| compound | experimental value | theory | calculated energy gap [eV] |
|---|---|---|---|
| 14H-SiC | SiC (4H, P63mc): band gap = 3.26 eV (300 K) | DFT (PBE) | 1.81 |